First-principles data

Within transition-state theory on optB88-vdW//r2SCAN+rVV10 (no better than guessing on published processes), the initial uptake of bis(cyclopentadienyl)dimethylhafnium after the inhibitor trimethoxy(propyl)silane (100 Pa; a layer with a one-molecule gap in each cell wherever it stays) on bare Cu(111) versus amorphous SiO2 with 4.1 OH per nm² (precursor at 10 Pa) (remark: r2SCAN+rVV10 missed its lab check on sticking probabilities; first steps on ideal surfaces, not a film's selectivity; one patch of a glass that a learned potential made; the limits are for a further step that takes 1 s or no time; the slab has a lower form; this approach missed its lab check on selectivity; uptake on Cu(111) may be too high) is found to have a minimum log10 ratio of the uptake rate on Cu(111) to that on SiO2 at 150 °C of -11.8, a minimum log10 ratio of the uptake rate on Cu(111) to that on SiO2 at 250 °C of -4.8, a minimum log10 ratio of the uptake rate on Cu(111) to that on SiO2 at 350 °C of -3.8, an upper end of the range of log10(rate on Cu(111) / rate on SiO2) for uptake at 150 °C of -6.1, an upper end of the range of log10(rate on Cu(111) / rate on SiO2) for uptake at 250 °C of 0.1 and an upper end of the range of log10(rate on Cu(111) / rate on SiO2) for uptake at 350 °C of 0.3.